Relaxed structures from a DFT study of cyclo[CCHCHCHCH] adsorbed on Si-terminated hexagonal MoSi2(10-11)

They can include metastable forms and reference structures, such as a clean host or a free molecule. Learned potentials proposed many of the starting structures, and made any amorphous part.

A slab (C5H4Mo18Si42), relaxed in rev-vdW-DF2 with the first 27 atoms held:
69
Lattice="10.3614 0 0 -1.1248 10.3002 0 0 0 22.5" pbc="T T F"
Si 4.466 0.665 6
Si 9.451 2.389 6.018
Si 7.545 4.098 6
Si 2.169 5.822 6.018
Si 0.262 7.532 6
Si 5.248 9.255 6.018
Si 1.502 1.751 6.596
Si 4.58 5.184 6.596
Si 7.659 8.617 6.596
Si 7.383 1.099 7.139
Mo 5.476 2.832 7.148
Si 0.1 4.532 7.139
Mo 8.555 6.265 7.148
Si 3.179 7.965 7.139
Mo 1.273 9.699 7.148
Mo 9.818 0.487 7.717
Mo 2.536 3.92 7.717
Mo 5.614 7.354 7.717
Si 3.408 1.566 8.296
Mo 8.417 3.292 8.287
Si 6.487 4.999 8.296
Mo 1.134 6.726 8.287
Si -0.796 8.433 8.296
Mo 4.213 10.159 8.287
Si 0.491 2.657 8.839
Si 3.57 6.09 8.839
Si 6.649 9.524 8.839
Si 1.383 0.369 9.378
Si 6.349 2.1 9.422
Si 4.466 3.801 9.371
Si 9.443 5.539 9.42
Si 7.55 7.239 9.364
Si 2.152 8.977 9.438
Si 8.761 1.488 10.071
Si 1.485 4.907 10.075
Si 4.576 8.334 10.052
Mo 2.344 2.548 10.508
Mo 5.42 5.984 10.474
Mo 8.499 9.429 10.478
Si 7.355 4.269 10.574
Si 0.08 7.715 10.582
Si 4.261 0.804 10.664
Mo 6.726 0.2 11.132
Mo 9.777 3.651 11.173
Mo 2.511 7.053 11.179
Mo 5.26 3.066 11.613
Mo 8.328 6.487 11.603
Mo 1.02 9.895 11.645
Si 0.284 1.302 11.801
Si 3.377 4.719 11.814
Si 6.435 8.144 11.836
Si 7.662 2.413 12.217
Si 0.389 5.878 12.231
Si 3.493 9.175 12.293
Si 8.782 0.048 12.818
Si 1.421 3.491 12.83
Si 6.328 5.159 12.821
Si 4.592 6.837 12.824
Si 9.261 8.55 12.796
Si 3.319 2.073 12.94
C 3.165 0.377 13.715
C 3.274 9.881 14.109
H 5.301 0.144 14.38
C 0.945 10.061 14.372
H 1.096 0.23 14.497
C 2.783 8.875 15.056
C 1.426 8.958 15.172
H 3.426 8.149 15.553
H 0.79 8.305 15.77

A slab (C5H4Mo18Si42), relaxed in rev-vdW-DF2 with the first 27 atoms held:
69
Lattice="10.3614 0 0 -1.1248 10.3002 0 0 0 22.5" pbc="T T F"
Si 4.466 0.665 6
Si 9.451 2.389 6.018
Si 7.545 4.098 6
Si 2.169 5.822 6.018
Si 0.262 7.532 6
Si 5.248 9.255 6.018
Si 1.502 1.751 6.596
Si 4.58 5.184 6.596
Si 7.659 8.617 6.596
Si 7.383 1.099 7.139
Mo 5.476 2.832 7.148
Si 0.1 4.532 7.139
Mo 8.555 6.265 7.148
Si 3.179 7.965 7.139
Mo 1.273 9.699 7.148
Mo 9.818 0.487 7.717
Mo 2.536 3.92 7.717
Mo 5.614 7.354 7.717
Si 3.408 1.566 8.296
Mo 8.417 3.292 8.287
Si 6.487 4.999 8.296
Mo 1.134 6.726 8.287
Si -0.796 8.433 8.296
Mo 4.213 10.159 8.287
Si 0.491 2.657 8.839
Si 3.57 6.09 8.839
Si 6.649 9.524 8.839
Si 1.393 0.369 9.359
Si 6.364 2.105 9.417
Si 4.472 3.809 9.366
Si 9.433 5.545 9.435
Si 7.534 7.234 9.383
Si 2.154 8.958 9.422
Si 1.489 4.903 10.034
Si 8.764 1.462 10.068
Si 4.572 8.351 10.087
Mo 2.342 2.561 10.48
Mo 5.415 5.99 10.476
Mo 8.504 9.403 10.532
Si 4.286 0.844 10.57
Si 7.363 4.274 10.584
Si 0.048 7.681 10.663
Mo 6.701 0.206 11.172
Mo 9.795 3.607 11.157
Mo 2.508 7.07 11.157
Mo 5.259 3.052 11.604
Mo 8.309 6.398 11.64
Mo 1.063 9.964 11.598
Si 0.307 1.294 11.776
Si 3.369 4.712 11.822
Si 6.483 8.139 11.859
Si 7.681 2.421 12.221
Si 3.454 9.298 12.216
Si 0.448 5.777 12.293
Si 3.26 1.747 12.823
Si 1.51 3.434 12.843
Si 6.14 5.141 12.801
Si 4.575 6.936 12.825
Si 8.642 0.074 12.851
Si -0.849 9.128 12.98
C -0.669 6.447 13.627
H 8.53 4.628 14.093
C 8.624 5.709 14.198
C -0.614 7.766 14.363
H 0.385 8.021 14.754
C 8.031 6.486 15.275
C 8.687 7.669 15.389
H 7.186 6.156 15.878
H 8.467 8.461 16.104

A slab (C5H4Mo18Si42), relaxed in rev-vdW-DF2 with the first 27 atoms held:
69
Lattice="10.3614 0 0 -1.1248 10.3002 0 0 0 22.5" pbc="T T F"
Si 4.466 0.665 6
Si 9.451 2.389 6.018
Si 7.545 4.098 6
Si 2.169 5.822 6.018
Si 0.262 7.532 6
Si 5.248 9.255 6.018
Si 1.502 1.751 6.596
Si 4.58 5.184 6.596
Si 7.659 8.617 6.596
Si 7.383 1.099 7.139
Mo 5.476 2.832 7.148
Si 0.1 4.532 7.139
Mo 8.555 6.265 7.148
Si 3.179 7.965 7.139
Mo 1.273 9.699 7.148
Mo 9.818 0.487 7.717
Mo 2.536 3.92 7.717
Mo 5.614 7.354 7.717
Si 3.408 1.566 8.296
Mo 8.417 3.292 8.287
Si 6.487 4.999 8.296
Mo 1.134 6.726 8.287
Si -0.796 8.433 8.296
Mo 4.213 10.159 8.287
Si 0.491 2.657 8.839
Si 3.57 6.09 8.839
Si 6.649 9.524 8.839
Si 1.395 0.372 9.343
Si 6.354 2.118 9.425
Si 4.463 3.799 9.408
Si 9.441 5.527 9.427
Si 7.544 7.233 9.367
Si 2.165 8.968 9.421
Si 8.764 1.48 10.039
Si 1.492 4.92 10.098
Si 4.563 8.346 10.097
Mo 2.369 2.548 10.503
Mo 5.411 5.988 10.483
Mo 8.492 9.42 10.474
Si 4.258 0.812 10.643
Si 7.341 4.26 10.607
Si 0.055 7.683 10.556
Mo 6.74 0.207 11.078
Mo 9.794 3.624 11.158
Mo 2.495 7.078 11.207
Mo 0.99 9.884 11.547
Mo 8.328 6.491 11.602
Mo 5.317 3.028 11.677
Si 0.234 1.253 11.799
Si 3.399 4.7 11.851
Si 6.463 8.165 11.851
Si 7.732 2.351 12.209
Si 0.359 5.878 12.246
Si 3.425 9.35 12.351
Si 8.731 0.007 12.828
Si 1.424 3.514 12.832
Si 6.311 5.222 12.816
Si 4.561 6.907 12.823
Si 9.36 8.579 12.818
Si 2.639 1.534 12.939
C 4.288 1.476 13.799
C 4.785 0.061 14.047
C 5.151 2.342 14.465
H 4.966 3.399 14.647
H 2.908 9.818 14.659
C 6.034 0.248 14.817
C 6.232 1.577 15.058
H 5.527 9.727 15.181
H 7.059 2.009 15.623

A slab (C5H4Mo18Si42), relaxed in rev-vdW-DF2 with the first 27 atoms held:
69
Lattice="10.3614 0 0 -1.1248 10.3002 0 0 0 22.5" pbc="T T F"
Si 4.466 0.665 6
Si 9.451 2.389 6.018
Si 7.545 4.098 6
Si 2.169 5.822 6.018
Si 0.262 7.532 6
Si 5.248 9.255 6.018
Si 1.502 1.751 6.596
Si 4.58 5.184 6.596
Si 7.659 8.617 6.596
Si 7.383 1.099 7.139
Mo 5.476 2.832 7.148
Si 0.1 4.532 7.139
Mo 8.555 6.265 7.148
Si 3.179 7.965 7.139
Mo 1.273 9.699 7.148
Mo 9.818 0.487 7.717
Mo 2.536 3.92 7.717
Mo 5.614 7.354 7.717
Si 3.408 1.566 8.296
Mo 8.417 3.292 8.287
Si 6.487 4.999 8.296
Mo 1.134 6.726 8.287
Si -0.796 8.433 8.296
Mo 4.213 10.159 8.287
Si 0.491 2.657 8.839
Si 3.57 6.09 8.839
Si 6.649 9.524 8.839
Si 1.379 0.373 9.37
Si 6.376 2.116 9.427
Si 4.477 3.803 9.391
Si 9.433 5.504 9.404
Si 7.55 7.221 9.38
Si 2.157 8.991 9.402
Si 1.479 4.894 10.035
Si 8.782 1.462 10.086
Si 4.53 8.34 10.074
Mo 2.353 2.549 10.487
Mo 5.432 6.005 10.521
Si 0.078 7.657 10.497
Si 4.274 0.842 10.565
Si 7.371 4.266 10.62
Mo 8.472 9.372 10.6
Mo 6.669 0.217 11.131
Mo 2.476 7.063 11.123
Mo 9.794 3.595 11.185
Mo 5.289 3.057 11.642
Mo 8.425 6.45 11.591
Mo 1.077 9.91 11.58
Si 6.405 8.148 11.717
Si 3.254 4.562 11.812
Si 0.288 1.219 11.925
Si 0.445 5.804 12.175
Si 3.463 9.313 12.213
Si 7.691 2.379 12.267
Si -0.625 8.497 12.744
Si 8.636 0.063 12.812
Si 3.222 1.701 12.833
Si 1.426 3.375 12.895
Si 6.071 5.181 12.907
Si 4.093 6.523 12.91
C 6.481 7.933 13.643
C 7.141 6.553 13.717
C 8.434 6.731 14.185
H 5.507 7.994 14.158
C 7.455 8.976 14.222
C 8.782 8.199 14.392
H 9.11 5.926 14.478
H 7.093 9.389 15.176
H 9.345 8.436 15.305

A slab (C5H4Mo18Si42), relaxed in rev-vdW-DF2 with the first 27 atoms held:
69
Lattice="10.3614 0 0 -1.1248 10.3002 0 0 0 22.5" pbc="T T F"
Si 4.466 0.665 6
Si 9.451 2.389 6.018
Si 7.545 4.098 6
Si 2.169 5.822 6.018
Si 0.262 7.532 6
Si 5.248 9.255 6.018
Si 1.502 1.751 6.596
Si 4.58 5.184 6.596
Si 7.659 8.617 6.596
Si 7.383 1.099 7.139
Mo 5.476 2.832 7.148
Si 0.1 4.532 7.139
Mo 8.555 6.265 7.148
Si 3.179 7.965 7.139
Mo 1.273 9.699 7.148
Mo 9.818 0.487 7.717
Mo 2.536 3.92 7.717
Mo 5.614 7.354 7.717
Si 3.408 1.566 8.296
Mo 8.417 3.292 8.287
Si 6.487 4.999 8.296
Mo 1.134 6.726 8.287
Si -0.796 8.433 8.296
Mo 4.213 10.159 8.287
Si 0.491 2.657 8.839
Si 3.57 6.09 8.839
Si 6.649 9.524 8.839
Si 7.553 7.239 9.344
Si 1.385 0.366 9.408
Si 6.362 2.094 9.427
Si 4.465 3.8 9.367
Si 9.448 5.536 9.421
Si 2.15 8.986 9.425
Si 4.56 8.347 10.039
Si 8.775 1.487 10.098
Si 1.483 4.914 10.098
Mo 2.333 2.555 10.483
Mo 5.414 5.987 10.474
Mo 8.526 9.415 10.503
Si 4.262 0.827 10.607
Si 7.338 4.25 10.556
Si 0.055 7.679 10.643
Mo 2.537 7.075 11.079
Mo 6.715 0.192 11.158
Mo 9.778 3.646 11.206
Mo 8.274 6.451 11.547
Mo 5.249 3.059 11.601
Mo 1.113 9.897 11.677
Si 0.319 1.269 11.85
Si 6.391 8.12 11.799
Si 3.385 4.733 11.851
Si 7.642 2.446 12.246
Si 3.528 9.22 12.208
Si 0.349 5.921 12.356
Si 8.706 0.082 12.831
Si 3.233 1.792 12.816
Si 1.482 3.477 12.823
Si 6.281 5.146 12.818
Si 4.529 6.874 12.828
Si 8.792 8.4 12.94
C 0.082 8.354 13.796
C 0.59 6.943 14.049
C 0.94 9.228 14.457
H 0.747 10.284 14.637
H -0.158 6.397 14.664
C 1.838 7.142 14.817
C 2.026 8.474 15.053
H 2.462 6.327 15.184
H 2.851 8.916 15.614
